| compound | system | functional | remark | result |
|---|---|---|---|---|
| a free-standing (0001) film of 4 cation layers cut from wurtzite (P63mc) AlN | 2×2 cell, with 1 × (N³⁻ added on the positive face and N³⁻ taken off on the negative face) per 33 Å² cell | r²SCAN on r²SCAN+rVV10 geometries | not checked against measurements; unsure, as the film's gap is nearly or fully closed in r2SCAN+rVV10; rough, as the bare film leaves this phase | energy change from the bare film (per pair of charges put on the faces, negative if favorable) 4.559 eV |
| unsupported 8-cation-layer (101) slab cleaved from ferroelectric o-HfO₂ (Pca21) | polar axis [001], H₂O-covered surfaces (1 H₂O/36 Å² each) | LDA on r²SCAN+rVV10 geometries | the same calculation in r2SCAN+rVV10 missed its lab check; includes the effect of the field from its faces' net charge; it may have no barrier to the lower form; only metastable | energy change from the bare film (per H2O taken up, negative if favorable) -2.628 eV |
| substrate-free ZrO₂ film 8 cation layers thick, cut parallel to the (100) plane of the tetragonal P42/nmc crystal | each surface loses 2 O per 37 Å² cell and gains 2 F per O lost, hkl referred to a 3.6 × 3.6 × 5.2 Å cell | LDA on r²SCAN+rVV10 geometries | not checked against measurements; rough, as the bare film leaves this phase | energy change from the bare film (per O replaced by 2 F, taking up HF and giving off H2O, negative if favorable) -2.154 eV |
| unsupported 6-cation-layer (001) slab cleaved from ferroelectric o-Hf₀.₅Zr₀.₅O₂ (Pca21) | polarized along c, alternating planes of hafnium and zirconium, F⁻ attached to the positive face and fluorine substituted for oxygen on the negative face, 1 of each per 26 Å² | PBEsol on r²SCAN+rVV10 geometries | not checked against measurements; rough, as the bare film leaves this phase | energy change from the bare film (per pair of charges put on the faces, taking up HF and giving off H2O, negative if favorable) -1.732 eV |
| a free-standing (0001) film of 3 cation layers cut from wurtzite (P63mc) ZnO | 2×2 cell, with 2 × (OH⁻ added on the positive face and H⁺ added on the negative face) per 36 Å² cell | r²SCAN+rVV10 | not checked against measurements; rough, as the bare film leaves this phase | energy change from the bare film (per pair of charges put on the faces, taking up H2O, negative if favorable) -1.307 eV |
| free-standing rutile (P42/mnm) TiO₂(001) slab with 10 cation layers | (2×2) surface cell of 84 Å², 4 NH₃ adsorbed per side | r²SCAN+rVV10 | - | energy change from the bare film (per NH3 taken up, negative if favorable) -1.244 eV |